First-principles data

Calculations on Au2AlGaGe2Se8 (C2) with PET-MAD-S 1.6 (machine-learned potential) yield a transverse speed of sound in a polycrystal of 1.835 km/s and an elastic Debye temperature of 208.5 K.
With EAM (force field), we obtain for orthorhombic Pd-Au-Cu compound Pd5AuCu4 (Amm2) (remark: doubtful: it relaxed to a cell whose proportions differ from the given one's by over 8%) a transverse speed of sound in a polycrystal of 1.888 km/s and an elastic Debye temperature of 263.5 K.
Calculations on a 2D sheet of monoclinic titanium zirconium molybdenum telluride (Ti2ZrMoTe8) (P2/m) (1 monolayer) with HISS (remark: not the ground state) yield a magnetic moment of 0.22 μB per atom.
With optPBE-vdW, we obtain for the point defect Co(Fe) (site 2 of 2) in 6H-FeBaO3 (P6_3/mmc) (1 of 6 replaced) a substitution energy of 1.10 eV.
With DFT-HSE06, we obtain for the (010) surface plane of monoclinic Sr2SbSnP (P2_1/m) (4.4 Å thick layer) a calculated band gap of 1.10 eV.
With AM05, we obtain for the point defect Cu(Ag) in orthorhombic La-Rh-Ag-Ga compound LaRhAgGa2 (Cmme) (1 of 6 replaced) (remark: doubtful: it includes the strain energy of another functional's geometry) a substitution energy of -0.23 eV.
With DFT-HSE06, we obtain for tetragonal scandium titanium niobium germanide (Sc2TiNbGe2) (P-4m2) a density of states within about 0.2 eV of the Fermi level of 0.519 states/eV per atom.
With DFT-r2SCAN, we obtain for the point defect H(i) (q = 0) in tetragonal Ti-Cu-Zn compound Ti3CuZn2 (P4/mmm) (24-atom host supercell) a largest shift of a host atom of 0.082 Å.
With DFT-r2SCAN, we obtain for HfZr3Al2 (P-3m1) a formation energy of -0.38 eV per atom.
With DFT-HSE06, we obtain for orthorhombic ZnCd3S3Se (Amm2) a lattice constant a of 4.116 Å, a lattice constant b of 8.260 Å and a lattice constant c of 11.69 Å.
Calculations on trigonal Ta-Mo compound TaMo5 (P-3m1) with MS0 (remark: doubtful: it includes the strain energy of another functional's geometry) yield a formation energy of -0.09 eV per atom.
Calculations on a 2D sheet of trigonal MnS2O6F2 (manganese(II) fluorosulfate) (P-3) (2L) with HISS yield a calculated band gap of 7.34 eV.
Calculations on the (100) surface of AgZn2AlSe4 (I-42m) (11.5 Å film) with DFT-r2SCAN yield a surface energy of 0.65 J/m².
With DFT-r2SCAN, we obtain for the (010) surface plane of monoclinic Al2Ga3N2Sb3 (Cm) (3.8 Å thick layer) a calculated band gap of 1.84 eV.
Calculations on hexagonal Ca-Mg-Cu compound CaMg3Cu3 (P6_3/m) with DFT-r2SCAN yield a density of states within about 0.4 eV of the Fermi level of 0.350 states/eV per atom.
With MACE-MPA-0 (machine-learned potential), we obtain for the (010) surface of MgCdO2 (Pmmn) (6.7 Å film) a surface energy of 0.57 J/m².